With DFT-PBE, we obtain for rhombohedral Mn3CoN [R3m] a calculated density of 7.264 g cm⁻³, an average nearest-neighbor distance of 1.791 Å, a lattice constant a of 5.272 Å, a lattice parameter c of 6.774 Å and an average distance from the Mn site to its first coordination shell of 1.798 Å.